First-principles data

Q: What does r2SCAN give for H migration by the interstitial mechanism in Ta (space group Im-3m) (path: the lowest for long-range travel) (remark: the same calculation in PBEsol missed its lab check)?
A: The lowest eigenvalue of the saddle-point elastic dipole tensor relative to the orientation-averaged ground state (positive for lattice expansion) is -1.5 eV, the intermediate principal component of the activation elastic dipole, saddle point minus orientation-averaged ground state (positive if it expands the crystal) is 0.5 eV and the highest principal value of the activation elastic dipole tensor (saddle point minus orientation-averaged ground state, positive for expansion) is 1.5 eV.

Task: estimate the HSE06 on r2SCAN+rVV10 geometries result for Al0.75Sc0.25N (wurtzite), Y content 16.7% of cation sites (film orientation (0001), biaxial strain -1%, one Al28Sc12Y8N48 SQS, switching path: uniform, via layered hexagonal).
Answer: theoretical E_gap (at the transition state) 2.4 eV

Q: What does HSE06 (partly with r2SCAN force constants) + T-matrix and Boltzmann transport give for a vacancy on O's site in rutile GeO2 (space group P42/mnm) (charge +2, no free-carrier scattering, averaged over directions) (remark: the same calculation in r2SCAN missed its lab check on dopants that give free carriers; the defect's scattering is probably a little low; a lower structure may have been missed; this charge state may not be the stable one)?
A: The concentration of defects at which the phonon thermal conductivity at 300 K falls by 10% is 3.7e+19 cm^-3 and the concentration of defects at which the phonon thermal conductivity at 300 K falls by 50% is 5.5e+20 cm^-3.

Q: What does r2SCAN on HSE06 geometries give for a vacancy–fluorine defect pair (v_{Zn}–F_{O}) in wurtzite ZnO (charge 0, spin 1/2, about C1 symmetry, nucleus: O with 3 Zn at 1.89 Å, 3.53 Å from the atom with the most spin)?
A: The ¹⁷O quadrupole coupling constant is 2.66 MHz and the atomic spin population (Voronoi partitioning) is 0.073 electrons.

Q: What does r2SCAN+rVV10 give for the reaction SiH4(g) + Cl* → H* + SiH3Cl(g) (exchange with a surface group; the two bonds swap partners) at a surface Si atom on Cl-covered Si(111) (1.15 nm² cell) (remark: not checked against measurements)?
A: The adsorption energy before reaction, E(adsorbed) − E(separated) is -0.14 eV, the energy of the separated products relative to the separated reactants is -0.04 eV, the product-complex energy relative to the separated reactants (products adsorbed, not yet desorbed) is -0.26 eV and the ΔE_des of the gaseous product is 0.22 eV.

Task: estimate the r2SCAN+rVV10 result for an MFM capacitor at V = 0 (film: Pca21 HfO2 (001), both electrodes: Cu (111)) (8 cation planes thick, fcc Cu strained to fit the film, abrupt single-domain model, polarization counted from cubic fluorite, at the interface that the polarization points toward) (remark: not checked against measurements; the electrode is strained by up to 5.3%).
Answer: vertical distance between the outermost film cations and the electrode's surface plane 2.56 Å, first-layer buckling of the electrode 0.56 Å, areal Bader charge density of the nearer half of the electrode -1.76 e/nm², average Bader charge of the film's outermost O atoms -1.27 e and maximum height of the film's O atoms above its outermost cation plane 0.40 Å

Q: What does HSE06 give for a lanthanum dopant on an indium site in cubic In2O3 (In site with C2 symmetry, neutral charge state)?
A: The smallest eigenvalue of the on-site force-constant matrix of La is 12.6 eV/Å², the on-site IFC of La (intermediate axis) is 16.5 eV/Å² and the La self-force constant along the stiffest principal axis is 19.5 eV/Å².

Q: What does BEEF-vdW on rev-vdW-DF2 geometries give for an ordered monolayer of the phosphonic acid C11H25O3P (R-PO(OH)2 → RPO3H* + H*, R = undecyl, H* on a surface anion) on clean monoclinic WO3(001) (areal density 3.69 nm⁻², 2-molecule supercell) (remark: not checked against measurements; protons moved, so the layer isn't quite the equation's product)?
A: The ΔE_rxn per molecule (vs uncoated surface + gas, negative if favourable) is -1.95 eV.